{"compound": "ScMgZn2", "space_group": "Fm-3m", "method": "r²SCAN", "phonon-limited resistivity at 300 K along the best direction in r2SCAN [μΩ cm]": 9.80, "ratio of the highest to the lowest resistivity by direction in r2SCAN": 1.00, "phonon-limited resistivity at 77 K by Ziman's formula in r2SCAN [μΩ cm]": 1.57, "rise of the phonon-limited resistivity with temperature at 300 K in r2SCAN [% per K]": 0.362, "Drude lifetime of the electrons at 300 K [fs]": 15.6, "plasma energy in r2SCAN [eV]": 5.67}